DFT results

Calculations on Pd3Si3Ti2Zr (space group #156) with HSE06 yield a calculated VBM–CBM gap of 1.08 eV.
With MS1, we obtain for Al5Mo (space group #189) a calculated VBM–CBM gap of 0.00 eV.
Calculations on Rh5Zn (space group #123) with SevenNet-0 (machine-learned potential) (remark: without LO-TO splitting) yield an ω_max(Γ) of 198 1/cm.
With r2SCAN, we obtain for BiSbZr2 (space group #160) (-1.5% axial strain in the [0001] direction) a softest optical mode frequency at q = 0 (negative if unstable) of 106.6 1/cm.
With r²SCAN+SOC, we obtain for Al3InP2Sb2 (space group #8) (remark: doubtful) an electron effective mass m* of 0.33 mₑ.
With LDA (VWN), we obtain for Sn3Ge2C (space group I-4m2) (+2% uniaxial strain along [001]) a near-Fermi-level density of states (DOS, window half-width ≈ 0.2 eV) of 0.172 states/eV per atom.
Calculations on GeSiSn2 (space group #160) with r2SCAN yield a length of lattice vector a of 4.292 angstrom, a cell length c of 21.02 angstrom, a density of 5.024 g cm⁻³, an average nearest-neighbor distance of 2.617 angstrom, a distance from silicon to the closest atom in its first coordination shell of 2.606 angstrom and a distance from Si to its farthest first-shell neighbor of 2.619 angstrom.
Calculations on MoSi4TaTi2 (space group #25) with WC yield a near-Fermi-level density of states (DOS, window half-width ≈ 0.2 eV) of 0.504 states/eV per atom.
With HSE06, we obtain for CuGa2LiSSe3 (space group #8) a V/N of 21.7 Å^3/atom.
With PBEsol, we obtain for BiRh4Sb3Zr4 (space group #215) a polycrystalline longitudinal sound velocity of 5.099 km/s, a polycrystalline transverse sound velocity of 2.692 km/s and a Debye temperature ΘD from the average sound velocity of 326.7 K.
With r2SCAN, we obtain for HfCr2N (space group P4/nmm) (on the lattice of HfV2N) an average nearest-neighbor distance of 2.240 angstrom and a mean first-shell distance ⟨R⟩ for the Cr site of 2.571 angstrom.
Calculations on La2Ru3Mn (space group R-3m) with PBEsol yield a bulk modulus B0 of 138 GPa.